crystal	space group	method	remark	energy relative to the composition-weighted average of K2CdSnS4 and Na2CdSnS4 in their I-4 forms [meV per atom]
KNaCdSnS4	I-4	WC	doubtful: it includes the strain energy of another functional's geometry	-14.37